When the aqueous cleavage of the Ta-O bond of TaO(OH)2-OTaO(OH)2 (a cluster model of Ta2O5) by HF (6 further explicit waters, etchant at 1 mol/L, a path on which the metal first binds the new group) is calculated with ωB97M-V/SMD//B3LYP-D4 (remark: this method missed its lab check; the metal has fewer neighbors than in many solids, so may react far more easily than its film; the metal may hold too few waters; ωB97M-V's barriers on metals are below measured ones; forms with a further bridge, which can be much lower, were left out), the gas-phase electronic part of the Gibbs energy barrier at 25 °C is 124.6 kJ/mol, the continuum solvation part of the Gibbs energy barrier at 25 °C is -58.1 kJ/mol, the zero-point part of the Gibbs energy barrier at 25 °C is -0.5 kJ/mol, the thermal enthalpy part of the Gibbs energy barrier at 25 °C is -0.3 kJ/mol and the entropic (-TΔS) part of the Gibbs energy barrier at 25 °C is -3.1 kJ/mol.
We ran ωB97M-V/SMD//B3LYP-D4 on the aqueous cleavage of the Sn-O bond of Sn(CH3)2(OH)-OSn(OH)2CH3 (a cluster model of a tin-oxo resist) by HF with H3O⁺ (pathway with the new ligand coordinating to the metal first, 3 additional explicit waters, preformed etchant complex at 1 mol/L) (remark: this method missed its lab check; a lower path may exist; the metal has fewer neighbors than in many solids, so may react far more easily than its film; the metal may hold too few waters; ωB97M-V's barriers on metals are below measured ones; forms with a further bridge, which can be much lower, were left out) and found that its gas-phase electronic part of the Gibbs energy barrier at 25 °C is 91.5 kJ/mol, its continuum solvation part of the Gibbs energy barrier at 25 °C is -47.8 kJ/mol, its zero-point part of the Gibbs energy barrier at 25 °C is -5.8 kJ/mol, its thermal enthalpy part of the Gibbs energy barrier at 25 °C is 3.3 kJ/mol and its entropic (-TΔS) part of the Gibbs energy barrier at 25 °C is -9.6 kJ/mol.